trigonal Pt2Al3 (space group No. 164), under 8 GPa pressure by EAM (force field) -> atomic volume 15 Å3/atom